First-principles data

Experimentally, HfZr2 (phase not stated) has a band gap of 0 eV (a metal, no gap). When HfZr2 (space group P6/mmm) is calculated with HSE12s+SOC, the calculated energy band gap is 0.00 eV.